Calculated properties

rhombohedral B₁₃P₂ (R3̄m, rhombohedral) by DFT-LDA (remark: doubtful: it includes the strain energy of another functional's geometry) → E_f 0.1 eV atom⁻¹; vs experiment: formation enthalpy = -167 kJ/mol, or -0.115 eV/atom (298 K)